Simulation summary

DD-PBE0 on HSE06 geometries gives Sc replacing Si adjacent to a F interstitial in 4H-carborundum (P63mc) (4H polytype, charge +1, spin 1/2, on the quasi-cubic site of Si, about Cs symmetry, nucleus: Si with 4 C at 1.86 to 1.89 Å, 4.47 Å from the atom with the most spin, mean of 2 alike) (remark: rough, as it's sensitive to the k-mesh; the isotropic part lacks core polarization) an isotropic ²⁹Si hyperfine parameter A_iso of -1.76 MHz and a b(²⁹Si) (A∥ = a + 2b) of -2.55 MHz.
HSE06 predicts that substitutional Pt adjacent to substitutional Sn in diamond cubic elemental silicon (charge -1, spin 1/2, about C1 symmetry, nucleus: Si with 4 Si at 2.35 to 2.37 Å, 3.86 Å from the atom with the most spin) (remark: sensitive to the k-mesh; rough, as it's sensitive to the k-mesh; the isotropic part lacks core polarization) has an isotropic ²⁹Si hyperfine parameter A_iso of -26.4 MHz and a b(²⁹Si) (A∥ = a + 2b) of -3.20 MHz.